First-principles data

## COOH* on Ir(111) at an EtCp precoverage of 1.2 nm⁻², in-plane cell area 1.61 nm²
optB88-vdW//rev-vdW-DF2 results
remark: the same calculation in rev-vdW-DF2 missed its lab check on clean surfaces
formation energy E_f with respect to gaseous H2O, CH4 and H2: 0.86 eV

## SiH3SiH2 adsorbed on Si-terminated tetragonal WSi2(112) precovered with 8.0 Cl per nm², 1.24 nm² cell
RPBE//rev-vdW-DF2 results
remark: the same calculation in rev-vdW-DF2 missed its lab check on clean surfaces; the surface itself rearranges; the layer rearranges into a higher form than its reference, and a lower one may exist; the layer has a lower arrangement that the search missed; may include a further rebuilding of the surface
formation energy relative to SiH4(g) and H2(g): 1.46 eV
change in E_ads with respect to the pristine surface (positive = less strongly bound): 1.87 eV

## OH adsorbed on Si-terminated PtSi(011) (axes b < a < c) precovered with 15.8 Si per nm², 1.58 nm² cell
RPBE//rev-vdW-DF2 results
remark: the same calculation in rev-vdW-DF2 missed its lab check on clean surfaces; the surface itself rearranges; the layer rearranges into a lower form than its reference; the search may have missed a lower arrangement of the layer
formation energy relative to H2O(g) and H2(g): -0.96 eV
change in E_ads with respect to the pristine surface (positive = less strongly bound): 0.25 eV

## oxygen vacancy near the a-SiO2/β-Ga2O3(-201) interface, 5.8 Å into the amorphous SiO2 from interface 2, at a site bonded to 2 Si, Fermi level at the VBM of β-Ga2O3, against O2 molecules
DFT-HSE06 results
remark: one site in one model; not converged with the cell's size; not checked against measurements
E^f (q = +2): 0.55 eV
E^f (q = +1): 4.09 eV

## O vacancy near the interface of monoclinic ZrO2(001) on amorphous SiO2, 1.8 Å into the monoclinic ZrO2 from interface 2, at a site bonded to 3 Zr, Fermi level at the VBM of monoclinic ZrO2, against O2 molecules
DFT-r2SCAN results
remark: one site in one model; not checked against measurements
E^f (q = +1): 3.17 eV
E^f (q = 0): 6.63 eV
E^f (q = -1): 10.99 eV

## interstitial oxygen in amorphous In2O3, site hosting a peroxide (O–O) dimer at q = 0, O neighbours In at 2.21, 2.42 Å and O neighbours In at 2.25, 2.32, 2.56 Å, n-type limit with EF at the CBM, O chemical potential from ½O2
DFT-HSE06 results
remark: a learned potential made the glass; not checked against measurements, and a related check on crystals missed; one site in one model
defect formation energy E^f[X^q] for q = 0: 0.90 eV
defect formation energy E^f[X^q] for q = -2: -0.77 eV

## Zn on Si's site near the interface of amorphous SiO2 on amorphous InGaZnO4 (model 2), 1.6 Å into the amorphous SiO2 from interface 2, at a site bonded to 4 O, Fermi level at the VBM of amorphous InGaZnO4, against hcp Zn and Si
DFT-HSE06 results
remark: one site in one model; includes a wider rearrangement of the stack; not converged with the cell's size; a hybrid's energy for a metal is a doubtful reference; not checked against measurements
E^f (q = +2): 5.28 eV
E^f (q = +1): 5.85 eV
E^f (q = 0): 7.28 eV
E^f (q = -2): 9.92 eV

## CH2 adsorbed on Ru(0001) precovered with 3.1 Me-amd per nm², 1.59 nm² cell, Me-amd: N,N'-dimethylacetamidinate
r²SCAN+rVV10//rev-vdW-DF2 results
remark: the same calculation in rev-vdW-DF2 missed its lab check on clean surfaces
formation energy relative to CH4(g) and H2(g): 0.65 eV

## interstitial oxygen near the interface between amorphous Hf0.5Zr0.5O2 and the underlying amorphous SiO2, depth 1.2 Å in amorphous Hf0.5Zr0.5O2 measured from interface 1, 3 Zr bonds in the +1 charge state, 3 Zr bonds in the -2 charge state, EF at VBM(a-Hf0.5Zr0.5O2), chemical potential from isolated O2
DFT-r2SCAN results
remark: one site in one model; includes a wider rearrangement of the stack; the defect moves or rebonds away from this site; not checked against measurements
E^f (q = -1): 1.78 eV
E^f (q = -2): 2.45 eV

## AlH(N(CH3)2) on Ni2Al3(10-11) terminated by aluminum
RPBE//rev-vdW-DF2 results
remark: the same calculation in rev-vdW-DF2 missed its lab check
energy of formation from Al(s), CH4(g), NH3(g) and H2(g): 1.39 eV

## interstitial H close to the interface of HfO2 on the Ga-terminated (001) surface of GaAs, 2.5 Å into the GaAs from interface 2, the lower cation-terminated (001) face of GaAs against HfO2, bonded to 1 As at charge +1, bonded to 1 Ga at charge -1, Fermi level at the VBM of GaAs, against H2 molecules
DFT-HSE06 results
remark: one site in one model; its depth differs with its charge; not checked against measurements
E^f (q = -1): 2.33 eV

## a Ge vacancy near the interface of SiO2 on relaxed Si0.25Ge0.75(001), 6.1 Å into the Si0.25Ge0.75 from interface 2, at a site bonded to 3 Ge + 1 Si, Fermi level at the VBM of Si0.25Ge0.75, against Ge
DFT-r2SCAN results
remark: one site in one model; not converged with the cell's size; not checked against measurements
E^f (q = +1): 3.63 eV

## substitutional In on an Hf site near the amorphous HfO2/amorphous InGaZn4O7 interface, site 6.0 Å deep on the a-HfO2 side of interface 2, coordinated by 6 O, EF = E_VBM(a-InGaZn4O7), μ_In from tetragonal In and μ_Hf from hcp Hf
HISS results
remark: one site in one model; a hybrid's energy for a metal is a doubtful reference; not checked against measurements
E^f (q = +1): 5.90 eV
E^f (q = 0): 8.45 eV
E^f (q = -1): 10.22 eV

## OH on CO-precovered Rh(211) (9.4 CO/nm²), in-plane cell area 1.07 nm²
r²SCAN+rVV10//rev-vdW-DF2 results
remark: the same calculation in rev-vdW-DF2 missed its lab check on clean surfaces; the slab's lower magnetic state isn't used
formation energy relative to H2O(g) and H2(g): -0.18 eV
change in E_ads with respect to the pristine surface (positive = less strongly bound): 0.52 eV

## interstitial F near the interface of SiO2 on Si(001) (model 2), 1.3 Å into the Si from interface 1, bonded to 2 Si at charge +1, bonded to 1 Si at charge -1, Fermi level at the VBM of Si, against F2 molecules
DFT-r2SCAN results
remark: one site in one model; includes a wider rearrangement of the stack; the defect moves or rebonds away from this site; not checked against measurements
E^f (q = 0): -3.41 eV

## interstitial oxygen near the interface between amorphous Al2O3 and the underlying amorphous SiO2, 0.3 Å into the amorphous SiO2 from interface 2, bonded to 1 Al + 1 O + 1 Si at charge 0, bonded to 3 Al at charge -2, Fermi level at the VBM of amorphous Al2O3, against O2 molecules
HISS results
remark: one site in one model; not checked against measurements
E^f (q = 0): 1.32 eV

## Al(N(CH3)2)(EtCp) adsorbed on Al-terminated NiAl(100)
RPBE//rev-vdW-DF2 results
remark: the same calculation in rev-vdW-DF2 missed its lab check; an adsorbate's ring lies on the surface, and has nearly left its metal
energy of formation from Al(s), CH4(g), NH3(g) and H2(g): 9.00 eV

## SiH2Cl on δ-Ni2Si(100) in the b < a < c setting, Ni-terminated, precovered with PF3 (2.9 nm⁻²), in-plane cell area 1.05 nm²
RPBE//rev-vdW-DF2 results
remark: the same calculation in rev-vdW-DF2 missed its lab check on clean surfaces; the layer rearranges into a higher form than its reference, and a lower one may exist
formation energy E_f with respect to gaseous SiH4, HCl and H2: -1.47 eV
change in E_ads with respect to the pristine surface (positive = less strongly bound): 0.47 eV

## H interstitial near the Al2O3–Si(001) interface, 0.0 Å into the amorphous Al2O3 from interface 2, the lower (001) face of Si against Al2O3, bonded to 1 Si at charge +1, bonded to 1 Si at charge -1, Fermi level at the VBM of Si, against H2 molecules
DFT-HSE06 results
remark: one site in one model; not checked against measurements
E^f (q = +1): 0.33 eV
E^f (q = -1): 0.78 eV

## near-interface As vacancy at Al2O3 on As-terminated In0.5Ga0.5As(001), 3.8 Å into the In0.5Ga0.5As from interface 1, the upper As-terminated (001) face of In0.5Ga0.5As against Al2O3, at a site bonded to 2 Ga + 2 In, Fermi level at the VBM of In0.5Ga0.5As, against grey As
DFT-r2SCAN results
remark: one site in one model; includes a wider rearrangement of the stack; not converged with the cell's size; not checked against measurements
E^f (q = -1): 2.87 eV
E^f (q = -2): 3.41 eV

## Zr(C2H4)F3 adsorbed on the ZrAl3(110) surface, D0₂₃ structure, Al-terminated
r²SCAN+rVV10//rev-vdW-DF2 results
remark: the same calculation in rev-vdW-DF2 missed its lab check
energy of formation from Zr(s), CH4(g), HF(g) and H2(g): -5.58 eV

## a Si vacancy near the interface of HfSiO4 on Si(001), 0.4 Å into the Si from interface 1, the upper (001) face of Si against HfSiO4, at a site bonded to 2 O + 2 Si, Fermi level at the VBM of Si, against Si
DFT-r2SCAN results
remark: one site in one model; includes a wider rearrangement of the stack; not converged with the cell's size; not checked against measurements
E^f (q = 0): 2.30 eV
E^f (q = -1): 3.45 eV
E^f (q = -2): 4.08 eV

## CH3O adsorbed on Mo(110) precovered with 2.3 acac per nm², 1.75 nm² cell, acac: acetylacetonate
optB88-vdW//rev-vdW-DF2 results
remark: the same calculation in rev-vdW-DF2 missed its lab check on clean surfaces; the layer has a lower arrangement that the search missed
formation energy E_f with respect to gaseous CH4, H2O and H2: -0.32 eV

## Rh(CH2CHCH2)(CO) adsorbed on Si-terminated MnP-type RhSi(011) (axes b < a < c) precovered with 15.2 Si per nm², 1.58 nm² cell
RPBE//rev-vdW-DF2 results
remark: the same calculation in rev-vdW-DF2 missed its lab check on clean surfaces
energy of formation from Rh(s), CH4(g), H2O(g) and H2(g): 4.69 eV